Simulation summary

When HoNbB4 (holmium niobium boride) (P6/mmm) is calculated with r2SCAN (remark: 4f moments left out), the magnetic moment is 0.0 μB/atom.
We ran r²SCANh on Bi8ScIn7O24 (bismuth scandium indium oxide) (P1) and found that its volume is 14 Å³/atom.
We ran rev-vdW-DF2 on TaNbSe (P4/nmm) and found that its magnetic moment is 0.0 μB/atom.
When the (010) surface of Lu3Pd intermetallic (Pnma) is calculated with r2SCAN, the surface energy is 1.2 J/m2.
We ran r2SCAN on interstitial F in Sr4Bi6O19 (I23) (remark: with the framework broken) and found that its binding energy of one added F atom is 1.81 eV.
When F in an interstitial position in LaNi5Ge3 (lanthanum nickel germanide) (Cmcm) is calculated with PBEsol, the binding energy of one added F atom is 2.04 eV, the volume that one added F atom takes up is 11.6 Å³ and the change of the cell's net moment with one F atom added is 0.00 μB.
We ran r²SCAN+rVV10 on TlPrS2 (thallium praseodymium sulfide) (R-3m) (remark: 4f moments left out) and found that its magnetic moment is 0.0 μB/atom.
When a substitutional Mo impurity at the Al site in Al2BiSb (aluminum bismuth antimonide) (I-42d) is calculated with the study of a defect in HSE06 (with r²SCAN's lattice and size correction), the defect's donor level by HSE06, below the conduction-band bottom is 0.76 eV and the defect's deepest level by HSE06, from the nearer band edge is 0.41 eV.
When MnAl7W12O48 (manganese aluminum tungsten oxide) (P1) is calculated with r2SCAN, the shear modulus is 38 GPa and the Young's modulus is 84 GPa.
We ran HSE06 on SrGa4O7 (strontium gallium oxide) (C2/c) and found that its magnetic moment is 0.0 μB/atom.
We ran r2SCAN on the (012) surface of pyroxene-type GaBiO3 and found that its adsorption energy of whole H2 in r2SCAN is -0.06 eV.
When calcite-type vanadium(III) borate (R-3c) is calculated with r²SCAN+U+rVV10, the shear modulus is 98 GPa and the Young's modulus is 254 GPa.
When La17Sn6WO36 (lanthanum tin tungsten oxide) (P1) is calculated with r2SCAN, the calculated band gap is 0.8 eV.
When InSbS3 (Pnma) is calculated with r²SCAN+rVV10, the bulk modulus is 36 GPa.
We ran r2SCAN on HfReSi (hafnium rhenium silicide) (P-62m) and found that its formation energy is -0.8 eV/atom.
When the (001) surface of La4Au3Ge (lanthanum gold germanide) (Pmm2) is calculated with r2SCAN (remark: on the first side of (001), with the saddle 0.07 eV below the gas), the barrier to splitting gaseous NH3 in r2SCAN is 0.00 eV.
We ran r2SCAN on a neutral missing Sc atom in Sc4AgZn3 intermetallic (R-3m) and found that its change of the net moment by a vacancy is 0.00 μB.
When PbIn2O5 (lead indium oxide) (Cmcm) is calculated with HSE06, the calculated least direct gap is 1.74 eV.
We ran r2SCAN on BaPd3Cu2 intermetallic (P6/mmm) and found that its formation energy is -0.4 eV/atom.
When Zn4SeS3 (R3m) is calculated with r2SCAN, the electronic permittivity by r2SCAN is 5.67.
When grossite monocalcium dialuminate is calculated with r²SCAN, of the electrons alone, at long wavelengths, the birefringence is 0.035 and the refractive index is 1.637. Measurements on CaAl4O7 (C2/c) find a size of the birefringence of 0.035 (monoclinic, single crystal, at 589 nm) and a refractive index of 1.64 (single crystal, approximate, 0.4% Nd).
When Mg2CdSe3 (magnesium cadmium selenide) (Cc) (bands: hse06, direction: fastest, kelvin: 300, field: 100, length: 50) is calculated with ensemble Monte Carlo (on r²SCAN's valleys corrected by HSE06), the maximum drift velocity of electrons is 1.77 10⁷ cm/s, the field at which electrons reach 90% of their maximum velocity is 51 kV/cm, the field at the electrons' peak velocity is 66 kV/cm, the fall of the electrons' velocity between the field of its maximum and twice that field is 34 %, the drift velocity of electrons at 100 kV/cm is 1.45 10⁷ cm/s and the mean energy of electrons at 100 kV/cm is 0.816 eV.
We ran r2SCAN on ScPt5Si (scandium platinum silicide) (P4/mmm) and found that its bulk modulus is 223 GPa.
We ran HSE06 on Rb2Te3 (rubidium telluride) (Pnma) and found that its calculated least direct gap is 1.63 eV and its calculated band gap with spin-orbit coupling is 1.36 eV.